crystal & system & functional & remark & result \\
\hline
Si(100)-(2×1), with one Cl on each dimer atom & surface Cl atom (bonded to Si, and to Al of the adsorbate; 0.1 Å below the adsorbate-free surface's top heavy atom) beside intact adsorbed AlCl3, coverage 0.85 per nm² & PBEsol ΔSCF on r2SCAN+rVV10 geometries & its lab check passed, but had no case like this & Cl 2p3/2 XPS binding energy referred to the vacuum level of the surface before adsorption and calibrated to a single measured peak 205.03 eV \\
clean (110)-oriented RuAl surface & Cl atom (bonded to Si) of intact adsorbed SiHCl3, surface coverage 1.00 nm⁻² & r2SCAN ΔSCF on r2SCAN+rVV10 geometries & its lab check passed, but had no case like this; at best metastable, as a reacted form is lower; the hole is probably overscreened in this small cell; a charge-transfer final state, so the main line may lie higher & Cl 2p3/2 XPS peak position on a Fermi-referenced binding-energy scale calibrated with one measured line 200.81 eV \\